## beta-Si3N4 (P63/m), P on N's site, charge +1, spin 1/2, on the N site with 3 Si at a mean 1.73 Å, about C3h symmetry, nucleus: Si with 4 N at 1.73 to 1.76 Å, 3.38 Å from the atom with the most spin, mean of 6 alike
DD-PBE0 on HSE06 geometries results
remark: this charge is never the stable one; the isotropic part lacks core polarization
Fermi-contact hyperfine coupling a for silicon-29: 2.80 MHz
anisotropic ²⁹Si hyperfine constant b (A∥ = a + 2b): -0.51 MHz